DFT results

formula & symmetry & case & functional & remark & result \\
\hline
monoclinic ordered Hf0.5Ti0.5Te2 & #10 & Hf-site Bi, 1 out of 4 & r2SCAN+D3(BJ) & - & lattice constant a 6.599 Å; unit-cell edge length b 3.937 Å; c-axis length 6.844 Å; ⟨d⟩ from the doped site to its 6 NNs 3.053 Å; relative change in volume per atom 2.532 % \\
SrNiCu2 & R3m & neutral C interstitial, 32-atom cell & DFT-r2SCAN & - & N(E) within ~0.4 eV of EF 0.500 states/eV per atom \\
hexagonal MoRu4Co & #187 & - & DFT-PBEsol & without LO-TO splitting & ω_max(Γ) 281 cm-1 \\
tetragonal FeIn2S4 (iron indium sulfide) & #121 & (101) surface, thickness t = 14.8 Å & DFT-HSE06 & doubtful & conduction band minimum below the vacuum level 4.87 eV \\